| compound | space group | case | functional | principal ¹H hyperfine value (smallest in size) [MHz] | principal ¹H hyperfine value (middle in size) [MHz] | principal ¹H hyperfine value (largest in size) [MHz] |
|---|---|---|---|---|---|---|
| HfZrO4 (HZO) | Pc | H interstitial neighboring a W-for-Hf substitution (H_i–W_Hf), polar orthorhombic phase, Hf and Zr in alternate (001) planes, charge +1, spin 1, about C1 symmetry, nucleus: H with 1 O at 0.97 Å, 1 W at 2.41 Å and 1 Zr at 2.41 Å, part of the defect, 2.41 Å from the atom with the most spin | HSE06 hybrid DFT | 0.93 | 1.12 | 15.0 |
| zircon-type ZrSiO4 | - | H interstitial neighboring a F-for-O substitution (H_i–F_O), charge -1, spin 1/2, about C1 symmetry, nucleus: H with 1 Si at 1.46 Å, part of the defect, 2.7 Å from the atom with the most spin | HSE06 hybrid DFT | 4.39 | -13.6 | -15.1 |